Calculated properties

Si(111), with one H on each top Si atom, etch step (*Si)3Si(OH) + H2O(g) → (*Si)2Si(OH)2 + *SiH (H2O breaking the Si-Si back bond), 1.15 nm² cell | transition-state theory on RPBE//r2SCAN+rVV10 (remark: r2SCAN+rVV10 missed its lab check on barriers) | common logarithm of the rate in s⁻¹ per empty site for crossing the barrier from the gas at 1 Torr and 25 °C: -31.8 | common logarithm of the rate in s⁻¹ per empty site for crossing the barrier from the gas at 1 Torr and 250 °C: -17.3 | common logarithm of the rate in s⁻¹ per empty site for crossing the barrier from the gas at 1 Torr and 600 °C: -9.5
H/Si(001)-(2×1), H-covered everywhere but the reaction site, reaction SiHCl3(g) → SiHCl2* + Cl* (dissociative adsorption; SiHCl2 goes to the Ge atom and Cl to the Si atom) at neighbouring atoms of two dimers in one row (bare Si and bare Ge), cell cross-section 2.36 nm² parallel to the surface | transition-state theory on rev-vdW-DF2//r2SCAN+rVV10 (remark: r2SCAN+rVV10 missed its lab check on barriers) | lg(r/s⁻¹) per free surface site, gas → TS, 1 Torr, 400 °C: 3.2 | lg(r/s⁻¹) per free surface site, gas → TS, 1 Torr, 600 °C: 2.9 | lg(r/s⁻¹) per free surface site, gas → TS, 1 Torr, 800 °C: 2.7 | lg(r/s⁻¹) per free surface site, gas → TS, 1 Torr, 1000 °C: 2.6 | lg(k/s⁻¹), adsorbed state → TS, at 400 °C: 11.3 | lg(k/s⁻¹), adsorbed state → TS, at 600 °C: 11.5
a-SiO₂ (4.1 OH/nm²), etch step (*O)2SiCl2 + HCl(g) → (*O)SiCl3 + *OH (HCl breaking the Si-O back bond; once the site has reacted with 1 HCl), central Si with r(Si–O) = 1.60, 1.61 Å and r(Si–Cl) = 2.03, 2.04 Å before reaction, scissile bond 1.61 Å, A_cell = 1.45 nm² | transition-state theory on r2SCAN+rVV10 (remark: this method missed its lab check on barriers; one patch of a glass that a learned potential made; one site of one small amorphous model; the surface is metastable, as it has a lower form) | common logarithm of the rate in s⁻¹ per empty site for crossing the barrier from the gas at 1 Torr and 25 °C: -14.9 | common logarithm of the rate in s⁻¹ per empty site for crossing the barrier from the gas at 1 Torr and 250 °C: -7.6 | common logarithm of the rate in s⁻¹ per empty site for crossing the barrier from the gas at 1 Torr and 600 °C: -3.7 | log₁₀[k(25 °C)/s⁻¹] for reaction from the adsorbed complex: -11.3 | log₁₀[k(250 °C)/s⁻¹] for reaction from the adsorbed complex: -1.5 | log₁₀[k(600 °C)/s⁻¹] for reaction from the adsorbed complex: 3.7
clean Ge(001)-(2×1), reaction AsH3(g) → AsH2* + H* (dissociative adsorption) at the two atoms of one dimer (bare Ge and bare Ge), cell cross-section 2.56 nm² parallel to the surface | transition-state theory on HSE06-D3(BJ)//r2SCAN+rVV10 (remark: r2SCAN+rVV10 missed its lab check on barriers) | lg(r/s⁻¹) per free surface site, gas → TS, 1 Torr, 300 °C: 3.6 | lg(r/s⁻¹) per free surface site, gas → TS, 1 Torr, 400 °C: 3.4 | lg(r/s⁻¹) per free surface site, gas → TS, 1 Torr, 500 °C: 3.3 | lg(k/s⁻¹), adsorbed state → TS, at 300 °C: 6.0 | lg(k/s⁻¹), adsorbed state → TS, at 400 °C: 7.0 | lg(k/s⁻¹), adsorbed state → TS, at 500 °C: 7.7